Simulation summary

When intermetallic BeOsPb (No. 107) is calculated with MACE-MPA-0 (machine-learned potential), the shear modulus (VRH average) is 51.02 GPa, the polycrystalline Young's modulus (Hill) is 132.2 GPa, the C11 is 229.2 GPa, the C12 is 97.17 GPa, the C13 is 48.94 GPa and the C33 is 156.5 GPa.
We ran DFT (PBEsol) on Y2NiZnSi2 (Pmm2) (at 2.5 GPa) (remark: doubtful: it relaxed to a cell whose proportions differ from the given one's by over 8%; without LO-TO splitting) and found that its ω_max(Γ) is 369 1/cm.
When PtSiGe (No. 31) is calculated with vdW-DF3-opt2, the computed band gap Eg is 0.00 eV.
When MgZrRhCu (F-43m) is calculated with DFT-LDA, the C44 is 61.23 GPa, the Poisson's ratio (Voigt–Reuss–Hill average) is 0.363, the longitudinal sound velocity vl (polycrystalline) is 5.192 km/s, the polycrystalline shear wave velocity is 2.409 km/s and the Debye temperature derived from elastic moduli is 323.5 K.